{"compound": "Ti4GaAlN2", "space_group": "P-6m2", "method": "optPBE-vdW", "density of states within about 0.2 eV of the Fermi level [states/eV per atom]": 0.457}
{"compound": "bcc Fe", "space_group": "Im-3m", "measured": "ordered moment = 2.2 μB (bcc, for Fe, 0 K, neutron diffraction), magnetic anisotropy constant = 0.048 MJ/m³ (298 K)", "method": "DFT-LDA", "density of states within about 0.2 eV of the Fermi level [states/eV per atom]": 0.985, "mean Fermi velocity [10⁵ m/s]": 4.256, "spin polarisation near the Fermi level [%]": 36.56, "largest spin moment on one atom [μB]": 2.014, "magnetocrystalline anisotropy (positive for an easy axis) [meV/atom]": 0.000, "magnetocrystalline anisotropy per volume (positive for an easy axis) [MJ/m³]": 0.000}
{"compound": "Zr2Co2Cu", "space_group": "C2/c", "method": "HISS", "density of states within about 0.2 eV of the Fermi level [states/eV per atom]": 0.353}
{"compound": "NaAlAs", "space_group": "C2/m", "system": "on the lattice of NaInAs", "method": "TM", "density of states within about 0.2 eV of the Fermi level [states/eV per atom]": 0.050}
{"compound": "CaAg2", "space_group": "Imma", "system": "-2% biaxial strain in the (001) plane", "method": "DFT (PBEsol)", "remark": "doubtful: the k-mesh, or the interpolation on it, may be too coarse", "density of states within about 0.2 eV of the Fermi level [states/eV per atom]": 0.360}
{"compound": "SnCd4Se4Te", "space_group": "R3m", "system": "+2.4% biaxial strain in the (0001) plane", "method": "BEEF-vdW", "density of states within about 0.2 eV of the Fermi level [states/eV per atom]": 0.142}
{"compound": "Sc2SiSe", "space_group": "R-3m", "system": "on the lattice of Sc2SiS", "method": "DFT (PBEsol)", "density of states within about 0.2 eV of the Fermi level [states/eV per atom]": 0.300, "mean Fermi velocity [10⁵ m/s]": 4.592}
{"compound": "Hf4C3N", "space_group": "Cmmm", "method": "r2SCAN meta-GGA", "density of states within about 0.2 eV of the Fermi level [states/eV per atom]": 0.146, "shear modulus (Hill average) [GPa]": 210.0, "Young's modulus (Hill average) [GPa]": 497.8, "Poisson's ratio (Hill average)": 0.185, "longitudinal speed of sound in a polycrystal [km/s]": 6.468, "transverse speed of sound in a polycrystal [km/s]": 4.020}
{"compound": "ZrNbI6", "space_group": "P-31m", "method": "DFT-LDA", "remark": "doubtful: a missing or small moment may come from starting with too little spin, or none", "density of states within about 0.2 eV of the Fermi level [states/eV per atom]": 0.955}
{"compound": "Ca4Ag3Ge", "space_group": "R-3m", "system": "at 3 GPa", "method": "DFT (PBEsol)", "density of states within about 0.2 eV of the Fermi level [states/eV per atom]": 0.412}
{"compound": "Sc3Ga", "space_group": "Pm-3m", "method": "DFT (PBEsol)", "density of states within about 0.2 eV of the Fermi level [states/eV per atom]": 1.542, "mean Fermi velocity [10⁵ m/s]": 2.033, "energy relative to the P63/mmc structure [meV/atom]": 10.89}
{"compound": "YSc2InN", "space_group": "P4/mmm", "system": "+3% biaxial strain in the (100) plane", "method": "OFR2", "density of states within about 0.2 eV of the Fermi level [states/eV per atom]": 0.530, "energy relative to the unstrained cell [meV/atom]": 21.55, "mean in-plane stress, positive in tension [GPa]": 5.901}
{"compound": "Pd7Al", "space_group": "I4/mmm", "system": "on the lattice of Ag7Al", "method": "DFT (PBEsol)", "density of states within about 0.2 eV of the Fermi level [states/eV per atom]": 1.322}
{"compound": "4H-Ag", "space_group": "P63/mmc", "system": "+1.5% shear strain between [1-100] and [11-20]", "method": "r2SCAN meta-GGA", "density of states within about 0.2 eV of the Fermi level [states/eV per atom]": 0.264, "mean Fermi velocity [10⁵ m/s]": 14.41, "energy relative to the unstrained cell [meV/atom]": 0.049, "shear stress [GPa]": 0.252}
{"compound": "SrNiCu4", "space_group": "P-6m2", "system": "on the lattice of SrPdCu4", "method": "vdW-DF-cx", "density of states within about 0.2 eV of the Fermi level [states/eV per atom]": 0.348}
{"compound": "Ag3InSn2", "space_group": "P6/mmm", "method": "DFT (PBEsol)", "density of states within about 0.2 eV of the Fermi level [states/eV per atom]": 0.348, "shear modulus (Hill average) [GPa]": 17.22, "Young's modulus (Hill average) [GPa]": 47.73, "elastic constant C11 [GPa]": 105.0, "elastic constant C12 [GPa]": 59.80, "elastic constant C13 [GPa]": 51.47}